Calculated properties

| Formula | Symmetry | Case | Method | Result |
|---|---|---|---|---|
| tetragonal Rb₂ZrBr₆ | I4/m | Cs_Rb, 1-in-8 replacement | r2SCAN+D3(BJ) | ΔE_sub -0.23 eV |
| rhombohedral RuNi₂Cu₂ | R3̄m | (0001) surface plane, film thickness 10.2 Å | DFT-PBEsol | specific surface energy 1.63 J/m2 |
| rhombohedral Cd₂Zn₃STe₄ | R3m | (112̄0) surface plane, film thickness 4.3 Å | DFT-PBEsol | specific surface energy 0.19 J/m2 |
| AgAlSnSe4 | Imma | - | DFT (r2SCAN) | a-axis length 7.708 Å; lattice parameter b 7.958 Å; unit cell dimension c 11.01 Å |